Calculated properties

r²SCAN run on IrSi (iridium silicide) (Pnma, no. 62), slip along [001] on the (010) plane, between atomic planes 1.63 Å apart, axes b < a < c (remark: not checked against measurements) finished: unstable stacking-fault energy, relaxed only along the normal = 1593 mJ/m², normalised shear displacement at the peak of the γ-line, out-of-plane relaxation only = 0.31, τ_max (relaxed only along the normal) = 19.35 GPa
r²SCAN run on Ge (Fd-3m, no. 227), 1/6[11-2](111) slip, in the glide set, under 3% tensile strain along the plane's normal, counting the work against that constant stress (remark: not checked against measurements) finished: unstable stacking-fault energy, relaxed only along the normal = 1503 mJ/m², normalised shear displacement at the peak of the γ-line, out-of-plane relaxation only = 0.5, τ_max (relaxed only along the normal) = 20.36 GPa, generalised stacking fault energy at complete slip, with relaxation restricted to the normal direction = 63.7 mJ/m²
r²SCAN run on TiC (titanium carbide) (Fm-3m, no. 225), 1/2[110](001) slip (remark: not checked against measurements) finished: unstable stacking-fault energy, relaxed only along the normal = 3177 mJ/m², normalised shear displacement at the peak of the γ-line, out-of-plane relaxation only = 0.5, τ_max (relaxed only along the normal) = 31.22 GPa
LDA on r2SCAN geometries run on RuAl (Pm-3m), slip by 1/2[1-11] on (110) (remark: not checked against measurements) finished: unstable stacking-fault energy, relaxed only along the normal = 1151 mJ/m², generalised stacking fault energy at complete slip, with relaxation restricted to the normal direction = 724 mJ/m²
PBEsol on r2SCAN geometries run on BeO (beryllium oxide) (P6_3mc, no. 186), 1/3[-12-10](10-10) slip, between atomic planes 1.55 Å apart (remark: not checked against measurements) finished: unstable stacking-fault energy, relaxed only along the normal = 2567 mJ/m²
LDA on r2SCAN geometries run on BN (F-43m, no. 216), 1/2[1-10](111) slip, in the shuffle set, with 2×10²⁰ free electrons per cm³ (remark: not checked against measurements) finished: unstable stacking-fault energy, relaxed only along the normal = 7240 mJ/m²
LDA on r2SCAN geometries run on NiAl (Pm-3m), slip by [001] on (110), under 3% tensile strain along the plane's normal, counting the work against that constant stress (remark: not checked against measurements) finished: unstable stacking-fault energy, relaxed only along the normal = 996 mJ/m²
LDA on r2SCAN geometries run on Sc (P6_3/mmc, no. 194), 1/3[-1-123](11-22) slip (remark: not checked against measurements) finished: unstable stacking-fault energy, relaxed only along the normal = 862 mJ/m²
HSE06 on r2SCAN geometries run on C (Fd-3m, no. 227), 1/6[11-2](111) slip, in the glide set, under 3% compressive strain along the plane's normal, counting the work against that constant stress (remark: not checked against measurements) finished: unstable stacking-fault energy, relaxed only along the normal = 6675 mJ/m², generalised stacking fault energy at complete slip, with relaxation restricted to the normal direction = 562 mJ/m²
LDA on r2SCAN geometries run on AsB (F-43m, no. 216), 1/6[11-2](111) slip, in the glide set, under 2% compressive biaxial strain in the plane (remark: not checked against measurements) finished: unstable stacking-fault energy, relaxed only along the normal = 2623 mJ/m², generalised stacking fault energy at complete slip, with relaxation restricted to the normal direction = -18.4 mJ/m²
r²SCAN run on AlSb (aluminum antimonide) (F-43m, no. 216), 1/2[1-10](111) slip, in the shuffle set (remark: not checked against measurements) finished: unstable stacking-fault energy, relaxed only along the normal = 1011 mJ/m², normalised shear displacement at the peak of the γ-line, out-of-plane relaxation only = 0.5, τ_max (relaxed only along the normal) = 7.90 GPa
r²SCAN run on AlAs (aluminum arsenide) (F-43m, no. 216), 1/2[1-10](111) slip, in the glide set (remark: not checked against measurements) finished: unstable stacking-fault energy, relaxed only along the normal = 3902 mJ/m², normalised shear displacement at the peak of the γ-line, out-of-plane relaxation only = 0.5, τ_max (relaxed only along the normal) = 35.86 GPa
PBEsol on r2SCAN geometries run on CoSi2 (cobalt silicide) (Fm-3m, no. 225), slip along [100] on the (001) plane, between atomic planes 1.33 Å apart (remark: not checked against measurements) finished: unstable stacking-fault energy, relaxed only along the normal = 2000 mJ/m²
HSE06 on r2SCAN geometries run on BeTe (F-43m), slip by 1/2[1-10] on (111), in the glide set (remark: not checked against measurements) finished: unstable stacking-fault energy, relaxed only along the normal = 2739 mJ/m²
PBEsol on r2SCAN geometries run on Rh (Fm-3m, no. 225), 1/6[11-2](111) slip, under 2% tensile biaxial strain in the plane (remark: not checked against measurements) finished: unstable stacking-fault energy, relaxed only along the normal = 513 mJ/m², generalised stacking fault energy at complete slip, with relaxation restricted to the normal direction = 183 mJ/m²
RPBE on r2SCAN geometries run on Cu3Au intermetallic (Pm-3m, no. 221), 1/6[11-2](111) slip, between atomic planes 2.09 Å apart, under 3% compressive strain along the plane's normal, counting the work against that constant stress (remark: not checked against measurements) finished: unstable stacking-fault energy, relaxed only along the normal = 224 mJ/m², generalised stacking fault energy at complete slip, with relaxation restricted to the normal direction = 170 mJ/m²